DFT results

According to r2SCAN meta-GGA, Rh$_2$SrGe$_2$ (space group No. 139) has a N(E$_F$) of 0.27 per eV per atom.
According to r2SCAN meta-GGA, AgNi$_3$Ti$_8$ (space group No. 123) has a Ti 3d PDOS per atom integrated over occupied states of 3.0, an E$_F$-referenced center of mass of the occupied Ti 3d partial DOS of -1.53 eV, a Ni 3d PDOS per atom integrated over occupied states of 8.8, an E$_F$-referenced center of mass of the occupied Ni 3d partial DOS of -2.55 eV, an Ag 4d PDOS per atom integrated over occupied states of 9.7 and an E$_F$-referenced center of mass of the occupied Ag 4d partial DOS of -5.38 eV.
According to r²SCAN+U+rVV10, RbBa2Cr2Cl11 (space group I4/mmm) has a conduction-band effective mass parallel to the ab plane of 2.7 m₀ and an electron effective mass along c of 1.8 m₀.
At the r²SCAN+rVV10 level, KNaTcBr6 (space group P-31c) shows a Bader volume averaged over K sites of 21.9 Å^3, a Bader volume averaged over Na sites of 9.5 Å^3, a Bader volume averaged over Tc sites of 13.9 Å^3 and a Bader volume averaged over Br sites of 40.1 Å^3.
According to r²SCAN+rVV10, La3N2 (space group P-3m1) has a N(E$_F$) of 0.47 per eV per atom.
At the r²SCAN shifted to the HSE06 gap level, CaSiO$_3$ (space group No. 14) shows a direct absorption edge (α = 1 μm⁻¹) of 7.20 eV, a calculated offset of the absorption onset above the band gap of 0.46 eV, a direct absorption edge (α = 10 μm⁻¹) of 8.18 eV, a linear absorption coefficient (direct transitions, 589 nm) of 0.00 per μm and a maximum theoretical PV efficiency for a 0.5-micrometer-thick absorber (direct absorption only) of 0.0 %.
According to r2SCAN meta-GGA, Ca3Si2N2 (space group P21/m) has a CIE L* of 61, a CIELAB red-green coordinate a* of -2, a yellowness (b*) of -1 and a C* value in CIELAB color space of 2.
According to r2SCAN meta-GGA, In$_2$Ti$_5$Sc (space group No. 38) has a plasma frequency of 2.15 eV, a root-mean-square Fermi velocity of 2.38 ×10⁵ m/s, a ρ$_{0λ}$ product of 27.4 ×10⁻¹⁶ Ω m², a smallest intraband plasma frequency of 1.94 eV, an ω$_p$,max of 2.27 eV and a resistivity × MFP along the best axis of 25.2 ×10⁻¹⁶ Ω m².
At the r2SCAN meta-GGA level, NiMn$_2$Sb$_6$ (space group No. 162) shows a magnitude of C$_Q$(Ni) of 11.4 MHz, a highest ν$_{NQR}$(Ni) of 5.68 MHz, a V$_{zz}$ at the Sb nucleus of 15.9 ×10²¹ V/m², a (V$_{xx}$ − V$_{yy}$)/V$_{zz}$ at the Sb site of 0.31, a magnitude of C$_Q$(Sb) of 209 MHz and a highest ν$_{NQR}$(Sb) of 61.5 MHz.
At the r2SCAN meta-GGA level, ULi$_2$SeS$_2$ (space group No. 12) shows a N(E$_F$) of 0.11 per eV per atom.
At the r2SCAN meta-GGA level, SnNbHf (space group No. 107) shows a C$_{abs}$/V of a small sphere in water (400–700 nm) of 11 μm²/μm³ and a C$_{abs}$/V of a small sphere in water (700–1350 nm) of 3.7 μm²/μm³.
At the r²SCAN shifted to the HSE06 gap + spin-orbit coupling level, BiTlP$_2$S$_6$ (space group No. 4) shows a calculated offset of the absorption onset above the band gap of 0.22 eV, a direct absorption edge (α = 10 μm⁻¹) of 2.42 eV, a linear absorption coefficient (direct transitions, 589 nm) of 0.67 per μm and a maximum theoretical PV efficiency for a 0.5-micrometer-thick absorber (direct absorption only) of 17.9 %.